Simulation summary

Q: What does r2SCAN with spin–orbit coupling give for Cu2MoSe4 in I-42m, #121 (remark: The undoped crystal's own electrons and holes change the coefficient by 10 μV/K or more up to 10¹⁸ per cm³ at 900 K, and the second set's often at heavier doping and lower temperature too. Those values hang on the gap, and on giving electrons and holes the same relaxation time. r2SCAN usually makes a gap too narrow. HSE06 gives these bands a gap of 1.51 eV)?
A: The 600 K intrinsic carrier concentration is 1.7e+16 cm^-3 and the 900 K intrinsic carrier concentration is 9.7e+17 cm^-3.